bare Ru(0001), tricarbonyl(trimethylenemethane)ruthenium adsorbed on a full inhibitor layer of butylamine (bound by BuNH2 → C4H10N* + ½ H2; 2.5 per nm²), 1.57 nm² cell, gas at 10 Pa by transition-state theory on optB88-vdW//r2SCAN+rVV10 (remark: not checked against measurements; it binds more strongly between the inhibitors; with estimated vibrations) -> log10 θeq of the intact molecule at 250 °C, neglecting reactions -6.7
clean TiN(100) surface, reaction Mo(CO)6 → Mo(CO)5* + CO* at a full inhibitor layer of butanethiol (bound by BuSH → C4H9S* + ½ H2; 5.6 per nm²), 1.78 nm² of surface per supercell by rev-vdW-DF2//r2SCAN+rVV10 (remark: not checked against measurements; from a constrained structure, not a true saddle; its electronic state is in doubt; the reference layer relaxed to a lower form) -> Ea from the adsorbed state 5.41 eV
pristine Co(0001), reaction C4H10O3P* + H2O → BuPO3H2 + OH* at a full inhibitor layer of butylphosphonic acid (bound by BuPO3H2 → PC4H10O3* + ½ H2; 5.4 per nm²), 1.47 nm² of surface per supercell by RPBE//r2SCAN+rVV10 (remark: r2SCAN+rVV10 missed its lab check on layers' densities and losses; a lower path may exist; a structure isn't fully relaxed) -> Ea from the adsorbed state 0.73 eV, apparent activation energy relative to the separated reactants 1.82 eV
pristine Cu(111), reaction Ru(EtCp)(NC4H4) → Ru(EtCp)* + NC4H4* (Ru(EtCp)(NC4H4) = (ethylcyclopentadienyl)(pyrrolyl)ruthenium) at a full inhibitor layer of aniline (bound by aniline → C6H6N* + ½ H2; 5.4 per nm²), less one molecule per cell,, 1.48 nm² of surface per supercell by optB88-vdW//r2SCAN+rVV10 (remark: not checked against measurements; a higher saddle may lie on the way; a surface atom is drawn up, over an unknown barrier; from a constrained structure, not a true saddle) -> apparent activation energy relative to the separated reactants 1.96 eV, Ea from the adsorbed state 2.74 eV, ΔE‡ shift of the TS level by the inhibitor (inhibited − uninhibited, best site on each) 2.13 eV